First-principles data

- δ-WN (space group P-6m2), (11-20) surface, 10.0 Å film: DFT-PBEsol (remark: doubtful: it includes the strain energy of another functional's geometry) surface energy 2.40 J/m²
- Zr2Ni (space group I4/mcm), (101) surface, 4.0 Å film: DFT-PBE (remark: doubtful: it includes the strain energy of another functional's geometry) surface energy 1.90 J/m²
- 2H-CuInO₂(11-20) slab (space group P6₃/mmc), d_slab = 6.6 Å: SevenNet-l3i5+D3(BJ) (machine-learned potential) surface energy 1.00 J/m²
- CoNiSi₄(100) slab (space group C2/m), d_slab = 6.2 Å: MACE-MPA-0 (machine-learned potential) surface energy 1.30 J/m²
- ordered Sc₀.₅Al₀.₅N(11-20) slab (space group R-3m), d_slab = 7.6 Å: DFT-PBEsol surface energy 2.94 J/m²
- PtS2 (space group Pnnm), (001) surface, 3.7 Å film: revPBE surface energy -0.06 J/m²
- RuGeS(100) slab (space group Pmn2₁), d_slab = 4.5 Å: DFT (r2SCAN) (remark: doubtful: it includes the strain energy of another functional's geometry) surface energy 1.52 J/m²
- ordered Mg₀.₅Cd₀.₂₅Zn₀.₂₅O(11-20) slab (space group P3m1), d_slab = 6.6 Å: DFT-PBEsol surface energy 1.06 J/m²